formula	space group	case	method	remark	result
orthorhombic Rh4CuAl3	Pmmm	neutral copper on the rhodium site (CuRh) (next to 4 Al and 4 Cu), 32-atom cell, from the pure elements	hybrid DFT (HSE06)	doubtful: it includes the strain energy of another functional's geometry	formation energy 0.86 eV
rhombohedral PbBi2Po4	R-3m	-	rVV10	-	lowest optical phonon at the zone centre (negative if imaginary) 28.27 cm⁻¹
rhombohedral HgCoS2	R-3m	-	DFT (r2SCAN)	-	density of states within about 0.4 eV of the Fermi level 0.468 states/eV per atom
(001) tetragonal potassium monouranate surface	I4/mmm	6.6 Å film	r²SCAN+SOC	doubtful: it includes the strain energy of another functional's geometry	surface energy 0.23 J/m²
monoclinic NbSnPt2S8	C2/m	neutral platinum on the sulfur site (PtS) (site 2 of 4), 24-atom cell	HSE12s	doubtful: the average over energy may be far from the value at the Fermi level itself, and can even change the other way	density of states within about 0.4 eV of the Fermi level 0.151 states/eV per atom
(11-20) trigonal Co2AgAl surface	P3m1	8.1 Å film	hybrid DFT (HSE06)	-	work function 4.26 eV
hexagonal SrTa4O11	P6_322	chromium replacing tantalum (CrTa) (site 1 of 2), 1 in 8	r²SCAN+rVV10	doubtful	calculated widest gap near the Fermi level 0.862 eV
cubic magnesium fluorotitanate	Fm-3m	bismuth replacing magnesium (BiMg), 1 in 4	DFT (r2SCAN)	-	mean distance from the doped site to its 6 nearest neighbours 2.234 Å; change in volume per atom -4.482 %
tetragonal strontium orthogermanate	I4/mmm	neutral strontium vacancy (VSr), 35-atom cell, from the pure elements	hybrid DFT (HSE06)	doubtful: it includes the strain energy of another functional's geometry	formation energy 9.97 eV
monoclinic Y5HfN6	C2/m	-	DFT-PBEsol	-	volume 13.7 Å³ per atom
(010) monoclinic Ti4CoAl3 surface	Cm	6.0 Å film	DFT (r2SCAN)	doubtful: the cells may differ in a second way, such as a distortion that only some of them made, so their differences needn't come from the stated change	work function 3.92 eV
(10-10) hexagonal Nb2NiAl3 surface	P6_3/mmc	8.9 Å film	hybrid DFT (HSE06)	-	density of states within about 0.2 eV of the Fermi level 0.422 states/eV per atom
orthorhombic Sc4HfN5	Immm	-	vdW-DF-cx	-	density of states within about 0.4 eV of the Fermi level 0.141 states/eV per atom
2H-molybdenum(IV) telluride	P6_3/mmc	phosphorus replacing molybdenum (PMo), 1 in 8	rev-vdW-DF2	-	substitution energy 2.64 eV
tetragonal Sc4ZrN4	I4/m	-	PET-MAD-S 1.6 (machine-learned potential)	-	shear modulus (Hill average) 137.6 GPa; Young's modulus (Hill average) 325.2 GPa; elastic constant C11 356.5 GPa; elastic constant C12 67.41 GPa; elastic constant C13 85.65 GPa; elastic constant C33 343.8 GPa
tetragonal Cd4OF6	P4_2/nmc	sulfur replacing fluorine (SF) (site 1 of 2), 1 in 24	DFT (r2SCAN)	-	net spin moment of the cell 1 μB; largest spin moment on one atom 0.535 μB
(10-10) rhombohedral SrCa2MgAu4 surface	R-3m	7.2 Å film	DFT-PBEsol	-	surface energy 0.77 J/m²
(10-10) hexagonal La2PtAs2 surface	P6_3/mmc	7.5 Å film	r²SCAN+D3(BJ)-ATM+SOC	-	work function 3.09 eV
(100) tetragonal dimagnesium silicide surface	P4/nmm	8.3 Å film	sX-LDA	doubtful: it includes the strain energy of another functional's geometry	surface energy 0.77 J/m²
hexagonal Sc3NiAl3Si2	P-62m	-	DFT-PBEsol	-	bulk modulus 114 GPa
(11-20) rhombohedral Y4N3 surface	R-3m	8.6 Å film	DFT (LDA)	doubtful: it includes the strain energy of another functional's geometry	surface energy 2.04 J/m²
tetragonal ScCr2Pd9	P4/mmm	neutral palladium vacancy (VPd) (site 1 of 4), 48-atom cell	DFT (r2SCAN)	not the ground state; doubtful	net spin moment of the cell 25.95 μB
Na2AuSn3	P63/mmc	neutral Sn-on-Au antisite, 24-atom cell, from the pure elements	PBEsol+D3	doubtful: it includes the strain energy of another functional's geometry	formation energy 0.81 eV
Rb2AcOsO6	Fm-3m	(110) surface, 6.1 Å film	DFT-PBEsol	-	surface energy 0.73 J/m²
(100) tetragonal RbCl2 surface	I4/mmm	4.5 Å film	DFT (LDA)	-	electron affinity 3.74 eV
B8 aluminium phosphide	-	silicon replacing phosphorus (SiP), 2.78% Si	MGGAC	-	density of states within about 0.4 eV of the Fermi level 0.147 states/eV per atom
tetragonal Mn3Si4	I4/mmm	zinc replacing silicon (ZnSi) (next to 8 Mn and 6 Si), 1 in 20	DFT-PBEsol	-	lattice constant a 2.890 Å; lattice constant c 18.36 Å; mean distance from the doped site to its 14 nearest neighbours 2.629 Å; change in volume per atom 0.963 %
(11-20) hexagonal CaScB4 surface	P6/mmm	6.3 Å film	DFT (LDA)	doubtful: it includes the strain energy of another functional's geometry	surface energy 2.32 J/m²
HfTi7Zn4N4	Aem2	far pair	hybrid DFT (HSE06)	doubtful: it includes the strain energy of another functional's geometry	interaction energy of the pair (negative for attraction) -0.020 eV
monoclinic Mg3Cd3S4Te2	Cm	neutral sulfur vacancy (VS) (site 3 of 4), 36-atom cell	DFT (r2SCAN)	-	mean outward shift of the defect site's first shell of neighbours -0.204 Å; largest shift of a host atom 0.894 Å
rhombohedral Y8CSe3S4	R-3m	neutral sulfur on the selenium site (SSe), 32-atom cell	DFT (r2SCAN)	-	mean outward shift of the defect site's first shell of neighbours -0.066 Å; largest shift of a host atom 0.085 Å
stannite Cu2CdSiTe4	I-42m	Sc substituting for Cd, 1 in 4	hybrid DFT (HSE06)	doubtful: the moment doesn't fit the electron count, so bands are partly filled on this k-mesh	calculated widest gap near the Fermi level 0.522 eV; calculated gap between filled and empty levels 0.000 eV; net spin moment of the cell 0.753 μB; largest spin moment on one atom 0.377 μB